Simulation summary

compound & space group & case & method & remark & result \\
\hline
MoP & Amm2 & neutral P interstitial, under +2% of biaxial strain in the (10-10) plane, 32-atom cell & DFT (PBE) & - & density of states within about 0.4 eV of the Fermi level 0.458 states/eV per atom \\
Cd₄HgTe₂Se₃ & Cm, #8 & - & r2SCAN meta-GGA & - & energy of formation -0.57 eV/atom \\
Si3C2Ge & I-4m2 & As substituting for Ge, 1 in 5 & r²SCAN+rVV10 & - & density of states within about 0.4 eV of the Fermi level 0.110 states/eV per atom \\
hexagonal antiperovskite Ba₃NBi & - & - & HSE03 & - & calculated band gap 1.17 eV \\
TiTaGe₂Si₂ & C2, #5 & - & PET-OMAD-S (machine-learned potential) & - & energy of formation -0.51 eV/atom \\
tantalum vanadium nitride TaVN₂ & Imm2, #44 & (100) face, 4.3 Å film & DFT (PBE) & - & work function 3.98 eV \\
cesium rubidium calcium arsenide Cs₃Rb₂Ca₂As₃ & Imm2, #44 & - & r2SCAN meta-GGA & - & calculated band gap 0.64 eV \\
BN & - & sheet & rSCAN & - & ionization energy 6.09 eV \\
Ga₂NP & R3m, #160 & - & SevenNet-l3i5 (machine-learned potential) & - & energy of formation -0.17 eV/atom \\
PbZnSSe & P3m1, #156 & - & PBE+D3 & doubtful: it includes the strain energy of another functional's geometry & energy of formation -0.56 eV/atom \\
MoTi & Pm-3m & neutral Ti-on-Mo antisite, 32-atom cell, Mo-rich & DFT (PBEsol) & - & defect formation energy 0.13 eV \\
CuPt-ordered In₀.₅Al₀.₅P & - & (112̄0) face, 8.0 Å film & DFT (PBEsol) & - & surface energy 0.78 J/m2 \\